Calculated properties

At the HSE06 level, a neutral Ba vacancy (V_Ba) (12-fold site) in Ba3Cl2Er2O5 (#139) (24 atoms/cell) shows a computed maximum bandgap in the neighbourhood of the Fermi energy of 4.005 eV, a computed highest occupied to lowest unoccupied eigenvalue gap of 0.334 eV, a total spin moment per cell of 14 μB and a largest atomic spin magnetic moment of 3.114 μB.
According to LDA, an AgDyTe2(100) slab (#113) (t_film = 3.5 Å) has an ionization potential of 5.1 eV.
At the r2SCAN level, a neutral Pt vacancy in RhPt (I41/amd) (32-atom cell) shows a mean outward displacement of first-shell atoms from the defect site of -0.056 Å and a maximum displacement of a host atom from its unrelaxed position of 0.076 Å.
According to HSE06, a neutral S vacancy (site 4 of 4) in Cd4ZnS4Te (Cm) (30-atom cell) has a computed highest occupied to lowest unoccupied eigenvalue gap of 0.503 eV.
According to r2SCAN, Co3NbRu3Ta (#115) has a N(E) within ~0.4 eV of E_F of 1.041 states/eV per atom.
According to r²SCAN+SOC, ordered Ba0.75Sr0.25 (#187) has a N(E) within ~0.4 eV of E_F of 1.680 states/eV per atom.
At the r²SCAN-L level, a neutral Ag self-interstitial (Ag_i) in AgCaSi2Zn (#119) (25 atoms/cell) shows a N(E) within ~0.4 eV of E_F of 0.176 states/eV per atom.
According to r²SCAN+SOC, an AgAu3Sc2(110) slab (#99) (t_film = 5.0 Å) has an electron work function of 4.0 eV.
According to r2SCAN, an Ag2Cu2O6Te(010) slab (#12) (t_film = 13.2 Å) (remark: not the ground state) has an ionization potential of 5.2 eV.
According to PBEsol, a palladium monosulfide(11-20) slab (#194) (t_film = 10.8 Å) has a specific surface energy of 0.6 J m-2.
At the r2SCAN level, CrN2Nb2Ru (#99) shows a heat of formation of -0.8 eV atom⁻¹.
At the r2SCAN level, an Ag5Au6Cu(001) slab (#71) (t_film = 18.2 Å) shows a N(E) within ~0.2 eV of E_F of 0.301 states/eV per atom.